[DFT-r2SCAN] Ba3CaU4Pt8 intermetallic in Cmm2, #35: density = 11.98 g/cm³, cohesive energy = 5.57 eV/atom, states at Fermi level = 0.882 per eV per atom
[r2SCAN+rVV10] AlSbO3 in R-3: energy of formation = -2.4 eV/atom
[DFT-r2SCAN] lanthanum copper gold arsenide (La4CuAu2As8) in C2, #5, neutral vacancy on the lanthanum sublattice: change of the net moment by a vacancy = 0.00 μB
[HSEsol] LiSr2MgZnGaN4 in P2_1, #4: volume = 13 Å³/atom